{"formula": "FePtNi₆", "sg": "Pmm2, no. 25", "case": "(001)-plane biaxial strain: +1.5%", "xc": "PET-OMat-S (machine-learned potential)", "volume [Å^3/atom]": 11.8}
{"formula": "SnCSiO₆", "sg": "P2, no. 3", "xc": "DFT-PBE", "electron effective mass m* [mₑ]": 0.71}
{"formula": "ReSeTe", "sg": "P-3m1, no. 164", "xc": "PBE+D3(BJ)", "density [g/cc]": 10.21, "average nearest-neighbour interatomic distance [Å]": 2.582, "cell length a [Å]": 3.318, "avg. NN distance at the Re site (6 neighbors) [Å]": 2.626}
{"formula": "Na4Au2CTe", "sg": "Amm2", "xc": "DFT-PBEsol", "volume [Å^3/atom]": 23.6}